Simulation summary

DFT (r2SCAN) gives ZnPt4Sc5 (space group P4/mmm) a DOS near EF (about ±0.4 eV) of 0.568 states/eV per atom.
hybrid DFT (HSE06) gives a neutral Sc vacancy (4-fold site) in Sc5Se4 (space group I4/m) (27-atom cell) a DOS near EF (about ±0.4 eV) of 0.632 states/eV per atom.
DFT (LDA) gives Si substituting for In in α′-Ag3In (space group Pm-3m) (1 in 8) (remark: doubtful) a DOS near EF (about ±0.4 eV) of 0.331 states/eV per atom.
r2SCAN+SOC predicts that a neutral H interstitial in Y3Ir2In4 (space group P-6) (27-atom cell) has a DOS near EF (about ±0.4 eV) of 0.515 states/eV per atom.
optB88-vdW predicts that CsCl-type MgPd (space group Pm-3m) has a DOS near EF (about ±0.4 eV) of 0.372 states/eV per atom.
DFT (PBEsol) gives a Mg atom occupying an In lattice site in rock-salt InN (space group Fm-3m) (12.5% Mg doping) a DOS near EF (about ±0.4 eV) of 0.411 states/eV per atom.
rMS-RPBEl predicts that a Cu atom occupying an Au lattice site (8-fold site) in Sn3Au8Ba3 (space group C2/m) (12.5% Cu doping) has a DOS near EF (about ±0.4 eV) of 0.411 states/eV per atom.
optB88-vdW gives a Ti atom occupying a Nb lattice site in L10 IrNb (1/16 substitution) a DOS near EF (about ±0.4 eV) of 0.859 states/eV per atom.